methyl-functionalized amorphous SiO2 (model of SiOCH) with 2.8 Si-CH3/nm² and 1.4 OH/nm², reaction O-[C5H15N2Si]* + Ru(EtCp)2 → O-Ru(EtCp)* + [C5H15N2Si]EtCp (Ru(EtCp)2 = bis(ethylcyclopentadienyl)ruthenium) at a full inhibitor layer of tris(dimethylamino)(methyl)silane (bound by SiMe(NMe2)3 + H* → SiC5H15N2* + C2H7N; 0.7 per nm²), 1.45 nm² cell, gas at 10 Pa by transition-state theory on ωB97M-V//r²SCAN+rVV10 (remark: not checked against measurements; from a constrained structure, not a true saddle; one patch of a glass that a learned potential made; the final products' energy is unknown; the slab may have a lower form; with estimated vibrations) → log10 of the net turnover frequency in s⁻¹ at 150 °C, neglecting competing reactions -44.2, log10 of the net turnover frequency in s⁻¹ at 250 °C, neglecting competing reactions -36.0, log10 of the net turnover frequency in s⁻¹ at 350 °C, neglecting competing reactions -30.4
amorphous Si3N4 with 4.3 NH2 and 4.3 NH per nm², reaction Mo(CO)6 → Mo(CO)5* + CO at a full inhibitor layer of trichloro(propyl)silane (bound by Si(nPr)Cl3 + H* → SiC3H7Cl2* + HCl; 2.6 per nm²), 1.16 nm² cell, gas at 10 Pa by transition-state theory on ωB97M-V//r²SCAN+rVV10 (remark: not checked against measurements; its edge-sharing tetrahedra may be unusually reactive; one patch of a glass that a learned potential made; the slab has a lower form; with estimated vibrations) → log10 of the net turnover frequency in s⁻¹ at 150 °C, neglecting competing reactions -21.1, log10 of the net turnover frequency in s⁻¹ at 250 °C, neglecting competing reactions -17.1, log10 of the net turnover frequency in s⁻¹ at 350 °C, neglecting competing reactions -14.4
amorphous Al2O3 with 7.2 OH per nm², reaction [C6H5O]* + MoCl5 → Cl* + [C6H5O]MoCl4 at a full inhibitor layer of phenol (bound by phenol + OH* → C6H5O* + H2O; 3.6 per nm²), less one molecule per cell,, 1.11 nm² cell, gas at 10 Pa by transition-state theory on r²SCAN+rVV10 (remark: not checked against measurements; from a constrained structure, not a true saddle; one patch of a glass that a learned potential made; the products lie above the transition state; the separated products may be too high; the slab has a lower form; with estimated vibrations) → log10 of the net turnover frequency in s⁻¹ at 250 °C, neglecting competing reactions 2.3, log10 of the net turnover frequency in s⁻¹ at 400 °C, neglecting competing reactions 1.7, log10 of the net turnover frequency in s⁻¹ at 550 °C, neglecting competing reactions 1.3
bare Cu(111) surface, reaction SiH3(NiPr2) → C6H16NSi* + H* (by C-H scission; SiH3(NiPr2) = (diisopropylamino)silane) at a full inhibitor layer of butanethiol (bound by BuSH → C4H9S* + ½ H2; 6.1 per nm²), less one molecule per cell,, 1.48 nm² cell, gas at 10 Pa by transition-state theory on optB88-vdW//r²SCAN+rVV10 (remark: not checked against measurements; a by-product's leaving isn't counted; assumes that the H is carried off; other bonds change too; with estimated vibrations) → log10 of the net turnover frequency in s⁻¹ at 150 °C, neglecting competing reactions -27.5, log10 of the net turnover frequency in s⁻¹ at 250 °C, neglecting competing reactions -22.5, log10 of the net turnover frequency in s⁻¹ at 350 °C, neglecting competing reactions -19.1
amorphous HfO2 with 6.7 OH per nm², reaction OH* + toluidine → C7H8N* + H2O (toluidine = p-toluidine), 1.19 nm² cell, gas at 10 Pa by transition-state theory on ωB97M-V//r²SCAN+rVV10 (remark: r2SCAN+rVV10 missed its lab check on sticking probabilities; one patch of a glass that a learned potential made; with estimated vibrations) → log10 of the net turnover frequency in s⁻¹ at 150 °C, neglecting competing reactions -7.0, log10 of the net turnover frequency in s⁻¹ at 250 °C, neglecting competing reactions -2.7, log10 of the net turnover frequency in s⁻¹ at 350 °C, neglecting competing reactions -1.5, log10 of the net turnover frequency in s⁻¹ at 450 °C, neglecting competing reactions -1.1
bare Ru(0001) surface, reaction Hf(NMe2)4 → Hf(NMe2)3* + NMe2* (Hf(NMe2)4 = tetrakis(dimethylamido)hafnium) at a full inhibitor layer of acetic acid (bound by AcOH → C2H3O2* + ½ H2; 7.6 per nm²), 1.57 nm² cell, gas at 10 Pa by transition-state theory on optB88-vdW//r²SCAN+rVV10 (remark: not checked against measurements; from a constrained structure, not a true saddle; the final products' energy is unknown; the inhibitors move aside, over an unknown barrier; with estimated vibrations) → log10 of the net turnover frequency in s⁻¹ at 150 °C, neglecting competing reactions -61.9, log10 of the net turnover frequency in s⁻¹ at 250 °C, neglecting competing reactions -51.4, log10 of the net turnover frequency in s⁻¹ at 350 °C, neglecting competing reactions -44.2
Cu2O(100) with 5.6 bridging OH per nm² (a model of copper's native oxide), reaction pyridine → C5H4N* + H* (by C-H scission), 1.43 nm² cell, gas at 10 Pa by transition-state theory on HSE06-D3(BJ)//r²SCAN+rVV10 (remark: r2SCAN+rVV10 missed its lab check on sticking probabilities; a by-product's leaving isn't counted; the product can fall back, so it assumes a further step that takes 1 s) → log10 of the net turnover frequency in s⁻¹ at 150 °C, neglecting competing reactions -9.8, log10 of the net turnover frequency in s⁻¹ at 250 °C, neglecting competing reactions -9.1, log10 of the net turnover frequency in s⁻¹ at 350 °C, neglecting competing reactions -9.5, log10 of the net turnover frequency in s⁻¹ at 450 °C, neglecting competing reactions -9.8
bare TiN(100) slab, reaction MoCl5 → MoCl5* (between the inhibitors) at a full inhibitor layer of 1-hexyne (bound by BuCCH → C6H9* + ½ H2; 5.6 per nm²), 1.78 nm² cell, gas at 10 Pa by transition-state theory on optB88-vdW//r²SCAN+rVV10 (remark: not checked against measurements; from a constrained structure, not a true saddle; other bonds change too; the adsorbed precursor is ionized, so this holds only at about one per cell; the inhibitors move aside, over an unknown barrier; the product can fall back, so it assumes a further step that takes 1 s; the top may be a constrained point on the way into the layer; with estimated vibrations) → log10 of the net turnover frequency in s⁻¹ at 250 °C, neglecting competing reactions -1.5, log10 of the net turnover frequency in s⁻¹ at 400 °C, neglecting competing reactions -1.4, log10 of the net turnover frequency in s⁻¹ at 550 °C, neglecting competing reactions -2.3
bare Mo(110) surface, reaction Mo(NtBu)2(NMe2)2 → Mo(NtBu)(NMe2)2* + NtBu* (Mo(NtBu)2(NMe2)2 = bis(tert-butylimido)bis(dimethylamido)molybdenum) at a full inhibitor layer of 3-hexyne (bound by hexyne → C6H9* + ½ H2; 3.3 per nm²), less one molecule per cell,, 1.54 nm² cell, gas at 10 Pa by transition-state theory on optB88-vdW//r²SCAN+rVV10 (remark: not checked against measurements; a higher saddle may lie on the way; from a constrained structure, not a true saddle; the inhibitors move aside, over an unknown barrier; the product can fall back, so it assumes a further step that takes 1 s; with estimated vibrations) → log10 of the net turnover frequency in s⁻¹ at 150 °C, neglecting competing reactions -33.4, log10 of the net turnover frequency in s⁻¹ at 250 °C, neglecting competing reactions -28.3, log10 of the net turnover frequency in s⁻¹ at 350 °C, neglecting competing reactions -24.9
amorphous Ta2O5 with 4.7×10¹⁴ OH/cm², reaction MoOCl4 → MoOCl3* + Cl* (with one of the surface's O pulled off it and onto the Mo), 1.27 nm² cell, gas at 10 Pa by transition-state theory on optB88-vdW//r²SCAN+rVV10 (remark: r2SCAN+rVV10 missed its lab check on sticking probabilities; a lower path may exist; includes a surface proton's move; one patch of a glass that a learned potential made; other bonds change too; the product can fall back, so it assumes a further step that takes 1 s; the slab has a lower form; with estimated vibrations) → log10 of the net turnover frequency in s⁻¹ at 150 °C, neglecting competing reactions 1.8, log10 of the net turnover frequency in s⁻¹ at 250 °C, neglecting competing reactions 1.3, log10 of the net turnover frequency in s⁻¹ at 350 °C, neglecting competing reactions 0.0, log10 of the net turnover frequency in s⁻¹ at 450 °C, neglecting competing reactions -1.9
amorphous TiO2 with 4.1 OH per nm², reaction [C2H5O]* + Hf(NMe2)4 → NMe2* + [C2H5O]Hf(NMe2)3 (Hf(NMe2)4 = tetrakis(dimethylamido)hafnium) at a full inhibitor layer of ethanol (bound by EtOH + OH* → C2H5O* + H2O; 4.1 per nm²), less one molecule per cell,, 1.46 nm² cell, gas at 10 Pa by transition-state theory on HSE06-D3(BJ)//r²SCAN+rVV10 (remark: not checked against measurements; a higher saddle may lie on the way; in the adsorbed product the ligand only bridges to the surface; no saddle was found; one patch of a glass that a learned potential made; the products lie above the transition state; with estimated vibrations) → log10 of the net turnover frequency in s⁻¹ at 150 °C, neglecting competing reactions 1.7, log10 of the net turnover frequency in s⁻¹ at 250 °C, neglecting competing reactions 2.9, log10 of the net turnover frequency in s⁻¹ at 350 °C, neglecting competing reactions 2.9
bare Co(0001) surface, reaction Ru(EtCp)2 → C14H17Ru* + H* (by C-H scission; Ru(EtCp)2 = bis(ethylcyclopentadienyl)ruthenium) at a full inhibitor layer of acetylacetone (enol) (bound by Hacac → C5H7O2* + ½ H2; 2.7 per nm²), less one molecule per cell,, 1.47 nm² cell, gas at 10 Pa by transition-state theory on r²SCAN+rVV10 (remark: not checked against measurements; an unconfirmed saddle; assumes that the H is carried off; the inhibitors move aside, over an unknown barrier; with estimated vibrations) → log10 of the net turnover frequency in s⁻¹ at 150 °C, neglecting competing reactions 2.3, log10 of the net turnover frequency in s⁻¹ at 250 °C, neglecting competing reactions 1.6, log10 of the net turnover frequency in s⁻¹ at 350 °C, neglecting competing reactions 1.2